Calculated properties

* Na2Se2O7 (space group #15): derived from DFT (r²SCAN) band gap of the r2SCAN run from which G0W0 starts 3.96 eV